m-ZrO₂, Y_Zr–Y_Zr, charge 0, atom: O with 1 O at 1.49 Å, 2 Zr at 2.24 to 2.26 Å and 1 Y at 2.34 Å, 2.3 Å from the defect
functional: DFT (r2SCAN)
Bader charge of O (ground state): -0.75 e
change in the Bader charge of O (from the perfect crystal): 0.55 e